Simulation summary

1. ordered Rb<sub>0.375</sub>K<sub>0.625</sub>Br (R-3m, No. 166): r2SCAN+SOC valence spin splitting 0.00 meV, valence spin splitting coefficient α 0.00 eV Å, conduction spin splitting 0.00 meV, conduction spin splitting coefficient α 0.00 eV Å
2. Li<sub>2</sub>Sr<sub>4</sub>Al<sub>2</sub>Ta<sub>2</sub>ON<sub>8</sub> (P2<sub>1</sub>/c, No. 14): r2SCAN+SOC valence spin splitting 0.00 meV, valence spin splitting coefficient α 0.00 eV Å, conduction spin splitting 0.00 meV, conduction spin splitting coefficient α 0.00 eV Å
3. CsTlGeOS<sub>2</sub> (C2/m, No. 12): r2SCAN+SOC valence spin splitting 0.00 meV, valence spin splitting coefficient α 0.00 eV Å, conduction spin splitting 0.00 meV, conduction spin splitting coefficient α 0.00 eV Å
4. C10H10FeN12O2 (P21/c): r2SCAN+SOC valence spin splitting 0.00 meV, valence spin splitting coefficient α 0.00 eV Å, conduction spin splitting 0.00 meV, conduction spin splitting coefficient α 0.00 eV Å
5. FrTlTe<sub>2</sub> (I4/mcm, No. 140): r2SCAN+SOC valence spin splitting 0.00 meV, valence spin splitting coefficient α 0.00 eV Å, conduction spin splitting 0.00 meV, conduction spin splitting coefficient α 0.00 eV Å
6. Al(HPO<sub>4</sub>)(H<sub>2</sub>PO<sub>4</sub>)·H<sub>2</sub>O (P2<sub>1</sub>/c, No. 14): r2SCAN+SOC valence spin splitting 0.00 meV, valence spin splitting coefficient α 0.00 eV Å, conduction spin splitting 0.00 meV, conduction spin splitting coefficient α 0.00 eV Å
7. HfGe<sub>2</sub>O<sub>6</sub> (C2/c, No. 15): r2SCAN+SOC valence spin splitting 0.00 meV, valence spin splitting coefficient α 0.00 eV Å, conduction spin splitting 0.00 meV, conduction spin splitting coefficient α 0.00 eV Å
8. Al<sub>2</sub>MoO<sub>6</sub> (P4<sub>2</sub>/mnm, No. 136): r2SCAN+SOC valence spin splitting 0.00 meV, valence spin splitting coefficient α 0.00 eV Å, conduction spin splitting 0.00 meV, conduction spin splitting coefficient α 0.00 eV Å
9. Y6TeO12 (R-3): r2SCAN+SOC valence spin splitting 0.00 meV, valence spin splitting coefficient α 0.00 eV Å, conduction spin splitting 0.00 meV, conduction spin splitting coefficient α 0.00 eV Å
10. LiAg2Br2Cl (Cmc21): r2SCAN+SOC valence spin splitting 5 meV, valence spin splitting coefficient α 0.16 eV Å, conduction spin splitting 0.00 meV
11. C<sub>8</sub>H<sub>16</sub>CuIN<sub>4</sub>S<sub>2</sub> (C2/c, No. 15): r2SCAN+SOC valence spin splitting 0.00 meV, valence spin splitting coefficient α 0.00 eV Å, conduction spin splitting 0.00 meV, conduction spin splitting coefficient α 0.00 eV Å
12. KHfS<sub>2</sub>F (P2<sub>1</sub>/m, No. 11): r2SCAN+SOC valence spin splitting 0.00 meV, valence spin splitting coefficient α 0.00 eV Å, conduction spin splitting 0.00 meV, conduction spin splitting coefficient α 0.00 eV Å
13. Na2Ti2Si2O9 (Pbcn): r2SCAN+SOC valence spin splitting 0.00 meV, valence spin splitting coefficient α 0.00 eV Å, conduction spin splitting 0.00 meV, conduction spin splitting coefficient α 0.00 eV Å
14. ZnTiSiO5 (Cc): r2SCAN+SOC valence spin splitting 0.00 meV, conduction spin splitting 0.00 meV
15. Cs<sub>5</sub>AlH<sub>8</sub> (I-4, No. 82): r2SCAN+SOC valence spin splitting 22 meV, conduction spin splitting 0.00 meV
16. ammonium fluoride (NH<sub>4</sub>F) (P6<sub>3</sub>mc, No. 186): r2SCAN+SOC valence spin splitting 0.00 meV, conduction spin splitting 0.00 meV
17. Zr3SnO8 (P-43m): r2SCAN+SOC valence spin splitting 2 meV, conduction spin splitting 0.00 meV
18. RbAg<sub>2</sub>SbCl<sub>6</sub> (R3, No. 146): r2SCAN+SOC valence spin splitting 15 meV, valence spin splitting coefficient α 0.21 eV Å, conduction spin splitting 21 meV, conduction spin splitting coefficient α 0.18 eV Å
19. Cs6H2BrF3 (C2/m): r2SCAN+SOC valence spin splitting 0.00 meV, valence spin splitting coefficient α 0.00 eV Å, conduction spin splitting 0.00 meV, conduction spin splitting coefficient α 0.00 eV Å
20. PbBiBS<sub>4</sub> (P2<sub>1</sub>, No. 4): r2SCAN+SOC valence spin splitting 6 meV, valence spin splitting coefficient α 0.14 eV Å, conduction spin splitting 100 meV
21. C18H11F (P21): r2SCAN+SOC valence spin splitting 0.00 meV, conduction spin splitting 0.00 meV
22. AgScS2 (R-3m): r2SCAN+SOC valence spin splitting 0.00 meV, valence spin splitting coefficient α 0.00 eV Å, conduction spin splitting 0.00 meV, conduction spin splitting coefficient α 0.00 eV Å
23. Rb<sub>2</sub>Se<sub>5</sub> (P2<sub>1</sub>2<sub>1</sub>2<sub>1</sub>, No. 19): r2SCAN+SOC valence spin splitting 17 meV, valence spin splitting coefficient α 0.23 eV Å, conduction spin splitting 26 meV
24. Li<sub>6</sub>Be<sub>3</sub>(BO<sub>3</sub>)<sub>4</sub> (P-1, No. 2): r2SCAN+SOC valence spin splitting 0.00 meV, valence spin splitting coefficient α 0.00 eV Å, conduction spin splitting 0.00 meV, conduction spin splitting coefficient α 0.00 eV Å
25. C8H8N4S (P-1): r2SCAN+SOC valence spin splitting 0.00 meV, valence spin splitting coefficient α 0.00 eV Å, conduction spin splitting 0.00 meV, conduction spin splitting coefficient α 0.00 eV Å
26. Sr4GeTe5 (I4): r2SCAN+SOC valence spin splitting 170 meV, valence spin splitting coefficient α 0.77 eV Å, conduction spin splitting 0.00 meV, conduction spin splitting coefficient α 0.05 eV Å
27. Hg<sub>3</sub>H<sub>2</sub>As<sub>2</sub>O<sub>8</sub> (C2/c, No. 15): r2SCAN+SOC valence spin splitting 0.00 meV, valence spin splitting coefficient α 0.00 eV Å, conduction spin splitting 0.00 meV, conduction spin splitting coefficient α 0.00 eV Å
28. Cs<sub>2</sub>SnIBr<sub>3</sub> (I4mm, No. 107): r2SCAN+SOC valence spin splitting 0.00 meV, valence spin splitting coefficient α 0.09 eV Å, conduction spin splitting 0.00 meV
29. CaSn<sub>4</sub>Te<sub>5</sub> (Immm, No. 71): r2SCAN+SOC valence spin splitting 0.00 meV, valence spin splitting coefficient α 0.00 eV Å, conduction spin splitting 0.00 meV, conduction spin splitting coefficient α 0.00 eV Å
30. Li<sub>2</sub>SrCdCl<sub>6</sub> (C2/c, No. 15): r2SCAN+SOC valence spin splitting 0.00 meV, valence spin splitting coefficient α 0.00 eV Å, conduction spin splitting 0.00 meV, conduction spin splitting coefficient α 0.00 eV Å
31. Cs<sub>2</sub>PtBrCl<sub>5</sub> (I4mm, No. 107): r2SCAN+SOC valence spin splitting 2 meV, valence spin splitting coefficient α 0.06 eV Å, conduction spin splitting 0.00 meV
32. PH<sub>4</sub>Cl (P4/nmm, No. 129): r2SCAN+SOC valence spin splitting 0.00 meV, valence spin splitting coefficient α 0.00 eV Å, conduction spin splitting 0.00 meV, conduction spin splitting coefficient α 0.00 eV Å